Sr₂Pt₆Sn (C2/m, No. 12) by WC -> electronic DOS in a window of about ±0.2 eV centered on the Fermi energy 0.399 states/eV per atom
TaRh (Pm-3m, No. 221), cell parameters taken from ScRh by MGGAC -> electronic DOS in a window of about ±0.2 eV centered on the Fermi energy 1.446 states/eV per atom, average Fermi velocity 4.274 10⁵ m/s
CoCu₂Ti₄ (R-3m, No. 166) by DFT-r2SCAN -> electronic DOS in a window of about ±0.2 eV centered on the Fermi energy 0.854 states/eV per atom
IrCo₈ (I4/mmm, No. 139) by DFT-r2SCAN -> electronic DOS in a window of about ±0.2 eV centered on the Fermi energy 0.784 states/eV per atom, spin polarization P close to the Fermi level -65.78 %, largest single-site spin moment (m_max) 1.913 μB
ZrNi₇ (P-6m2, No. 187) by SCAN+rVV10 -> electronic DOS in a window of about ±0.2 eV centered on the Fermi energy 1.193 states/eV per atom, spin polarization P close to the Fermi level -69.05 %, largest single-site spin moment (m_max) 0.696 μB
Al2B2N3As (P3m1) by r²SCAN+rVV10 -> electronic DOS in a window of about ±0.2 eV centered on the Fermi energy 0.110 states/eV per atom
Hf₅Ru₃ (P4/mmm, No. 123), cell parameters taken from Ti₅Ru₃ by r²SCAN-L -> electronic DOS in a window of about ±0.2 eV centered on the Fermi energy 0.550 states/eV per atom
Ta₂W₃Mo₂ (R-3m, No. 166) by DFT (LDA) -> electronic DOS in a window of about ±0.2 eV centered on the Fermi energy 0.415 states/eV per atom
Sc₂Se₃ (scandium(III) selenide) (Immm, No. 71), cell parameters taken from Ag₂Se₃ by AM05 -> electronic DOS in a window of about ±0.2 eV centered on the Fermi energy 0.715 states/eV per atom
FeCo₂Pb (Fm-3m, No. 225) by DFT-r2SCAN -> electronic DOS in a window of about ±0.2 eV centered on the Fermi energy 0.169 states/eV per atom, average Fermi velocity 9.453 10⁵ m/s, spin polarization P close to the Fermi level 80.75 %, polycrystalline shear modulus in the Voigt-Reuss-Hill approximation 58.32 GPa, polycrystalline Young's modulus (Hill) 156.0 GPa, second-order elastic constant C11 216.2 GPa
KGeO (I4/mmm, No. 139), cell parameters taken from RbGeO by DFT (LDA) -> electronic DOS in a window of about ±0.2 eV centered on the Fermi energy 0.294 states/eV per atom
Ti₅Co₄Ag (P4/mmm, No. 123) by DFT-PBEsol -> electronic DOS in a window of about ±0.2 eV centered on the Fermi energy 1.173 states/eV per atom, largest single-site spin moment (m_max) 0.595 μB
Ba₂AuAg₃Ge₄ (P-4m2, No. 115), at a pressure of 3 GPa by MS0 -> electronic DOS in a window of about ±0.2 eV centered on the Fermi energy 0.453 states/eV per atom
Hf7AlN2 (Fm-3m), on the lattice of Ti7AlN2 by BLYP -> electronic DOS in a window of about ±0.2 eV centered on the Fermi energy 0.721 states/eV per atom
Ti₂HfVN₄ (R3m, No. 160), (0001) plane strained biaxially by +3%, remaining dimensions unchanged by mBEEF -> electronic DOS in a window of about ±0.2 eV centered on the Fermi energy 0.524 states/eV per atom, E(ε) − E(0) 31.80 meV/atom, average in-plane stress (σxx + σyy)/2 (tensile > 0) 17.30 GPa
Mn3Ge (Pm-3m), +1.5% uniaxial strain along [001] by DFT-r2SCAN -> electronic DOS in a window of about ±0.2 eV centered on the Fermi energy 0.608 states/eV per atom, average Fermi velocity 2.766 10⁵ m/s, spin polarization P close to the Fermi level -39.22 %, largest single-site spin moment (m_max) 3.103 μB [measured: unstrained Mn3Ge (hexagonal, P63/mmc): ordered moment = 2 μB (for Mn, neutron diffraction)]
TiFe₂Al (P4/mmm, No. 123), biaxial ε∥ = -2.25%, (100) plane by PBEsol+SOC -> electronic DOS in a window of about ±0.2 eV centered on the Fermi energy 1.077 states/eV per atom, largest single-site spin moment (m_max) 0.336 μB, largest orbital moment magnitude on any atom 0.023 μB
Al3P2Sb (Immm) by MVS -> electronic DOS in a window of about ±0.2 eV centered on the Fermi energy 0.174 states/eV per atom
Bi-IV (Cmce), -0.75% biaxial strain in the (010) plane by HSEsol+SOC -> electronic DOS in a window of about ±0.2 eV centered on the Fermi energy 0.472 states/eV per atom
TaMo₂ (Fd-3m, No. 227), cell parameters taken from TaCr₂ by optB88-vdW -> electronic DOS in a window of about ±0.2 eV centered on the Fermi energy 1.191 states/eV per atom
PbGe₃ (P-4m2, No. 115), biaxial ε∥ = +0.5%, (110) plane by DFT-r2SCAN -> electronic DOS in a window of about ±0.2 eV centered on the Fermi energy 0.082 states/eV per atom, E(ε) − E(0) 0.307 meV/atom, average in-plane stress (σxx + σyy)/2 (tensile > 0) 0.442 GPa
Bi₂FeAlO₆ (P4/mmm, No. 123) by r²SCAN+rVV10 -> electronic DOS in a window of about ±0.2 eV centered on the Fermi energy 0.027 states/eV per atom, spin polarization P close to the Fermi level 73.49 %, largest single-site spin moment (m_max) 4.143 μB
Mg6CdAl (P4/mmm) by HSEsol -> electronic DOS in a window of about ±0.2 eV centered on the Fermi energy 0.351 states/eV per atom
CaIn₂Bi (P4/mmm, No. 123) by LAK -> electronic DOS in a window of about ±0.2 eV centered on the Fermi energy 0.434 states/eV per atom